DFT results

## amorphous 3:1:1 indium-gallium-zinc oxide, O atom (bonded to 1 In and 2 Ga; 3.37 Å from the defect) at an O vacancy holding two H (charge 0; as two H on metals; the missing O was bonded to 1 In and 2 Ga; nearest metals Ga at 2.0 Å, Ga at 2.2 Å, In at 2.7 Å, In at 3.4 Å and In at 3.6 Å)
LAK on r2SCAN geometries results
remark: such values missed their lab check; a learned potential made the glass
¹⁷O C_Q: 4.50 MHz

## amorphous 1:2:1 indium-gallium-zinc oxide, O atom (bonded to 1 In, 1 Ga and 1 Zn; 2.97 Å from the defect) at interstitial H (charge +1; as a hydroxyl; nearest metals Zn at 2.3 Å, In at 2.4 Å, Ga at 2.6 Å, In at 2.6 Å and Ga at 2.8 Å)
LAK on r2SCAN geometries results
remark: such values missed their lab check; a learned potential made the glass
¹⁷O C_Q: 4.28 MHz

## amorphous In-Zn oxide (In:Zn = 5:1), O atom (bonded to 2 In and 2 Zn; 2.26 Å from the defect) at interstitial H (charge -1; as a hydroxyl; nearest metals Zn at 2.5 Å, Zn at 2.7 Å, In at 2.8 Å, In at 2.8 Å and In at 2.9 Å)
LAK on r2SCAN geometries results
remark: such values missed their lab check; a learned potential made the glass; it may ionize in a larger cell; metals trap two of the electrons, and in HSE06 such forms are almost never as stable as charge +1
¹⁷O C_Q: 3.90 MHz

## amorphous ternary oxide containing indium and gallium in a mole ratio of 2 to 1, O atom (bonded to 3 In and 1 Ga at 1.82 to 2.40 Å), defect-free quenched configuration #3
r²SCAN results
remark: such values missed their lab check; a learned potential made the glass
¹⁷O C_Q: -1.44 MHz
quadrupolar asymmetry parameter ηQ: 0.76